PBEsol gives trigonal ThLi$_2$As$_2$ (P-3m1) a m$_e$* of 0.51 m₀. PBEsol predicts that MgV2O5 (Cmcm) has a m$_e$* of 2.27 m₀. r2SCAN gives tetragonal AlAuSe$_2$ (I-42d) (on the lattice of AgAlSe2) a m$_e$* of 0.09 m₀. r2SCAN gives Rb2KAg3Sb2 (R-3m) (-1% biaxial strain in the (10-10) plane) a m$_e$* of 0.35 m₀. In the lab, unstrained InS (orthorhombic, Pnnm) shows an electron mass of 0.4 m_e. PBEsol predicts that InS (Pnnm) (+1.5% shear strain between [010] and [001]) has a m$_e$* of 0.24 m₀. LDA predicts that tetragonal magnesium metagermanate (P4mm) (on the lattice of MgTiO3) has a m$_e$* of 0.16 m₀. r2SCAN+D3(BJ)-ATM gives triclinic C$_{12}$H$_{10}$Cl$_2$HgN$_2$O$_4$ (P-1) (at 1.5 GPa) (remark: doubtful: the result may have an error that comes from the set-up or the analysis) a m$_e$* of 4.24 m₀. r2SCAN predicts that gamma-TeO2 (P212121) (-1% uniaxial strain along [001]) has a m$_e$* of 0.67 m₀. PBEsol predicts that rhombohedral nickelous oxide (R-3m) has a m$_e$* of 0.90 m₀. r2SCAN gives tetragonal copper(I) tetrathiophosphate (I-42m) a m$_e$* of 0.59 m₀. LDA gives rhombohedral CsSbTe$_2$ (R3m) (+2.4% shear strain between [0001] and [11-20]) a m$_e$* of 0.14 m₀. LDA gives rhombohedral Cu$_3$K$_2$RbP$_2$ (R-3m) (+1.5% uniaxial strain along [11-20]) (remark: doubtful) a m$_e$* of 0.41 m₀.